First-principles data

ZrVO4 [P21/c] | r2SCAN+U | pressure derivative of the band gap: -6.7 meV/GPa | calculated bandgap volume deformation potential αV: 1.49 eV | calculated derivative of the smallest direct gap with respect to ln V: 1.10 eV | relative change in magnetic moment per unit volumetric strain, (dM/M)/(dV/V): 0.66 | bulk modulus: 222 GPa